Crystal, Symmetry, Theory, "Calculated smallest direct band-gap energy E_g,dir [eV]"
CaAlO(BO3), No. 173, DFT-HSE06, 6.05